Computed values

Crystal	Space group	Method	Result
MnSn3	Cmce, orthorhombic	r²SCAN	calculated band gap with spin-orbit coupling 0.00 eV
SmBO3	P-1	r²SCAN	electrons per atom (filled shells, Sm 5d) 1.2; band centre from the valence band top (filled shells, Sm 5d) -3.00 eV; electrons per atom (filled shells, B 2p) 1.0; band centre from the valence band top (filled shells, B 2p) -4.17 eV; electrons per atom (filled shells, O 2p) 4.9; band centre from the valence band top (filled shells, O 2p) -2.47 eV
FrNa2NbS4	I-42m	r2SCAN+rVV10 shifted to the HSE06 gap	onset of direct absorption at 1 per μm 3.19 eV; calculated onset above band gap 0.09 eV; onset of direct absorption at 10 per μm 3.51 eV; direct absorption at 589 nm 0.00 per μm; efficiency of an ideal solar cell 0.5 μm thick by direct absorption 2.8 %
Hf(AsO4)F	C2/m, monoclinic	r2SCAN shifted to the HSE06 gap	refractive index at long wavelengths 1.78; electronic permittivity 3.17; refractive index at 589 nm 1.80; birefringence at long wavelengths 0.060; birefringence at 589 nm 0.063; Abbe number 55